Computed values

Cu on the Al sublattice at the Σ9 (221)[1$\bar{1}$0] symmetric tilt GB of CsCl-ordered NiAl, solute concentration at the boundary of 1 atom/0.74 nm² by PBEsol (remark: not checked against measurements) => solute binding energy at the most stable site relative to a substitutional site in bulk NiAl, negative if bound -0.10 eV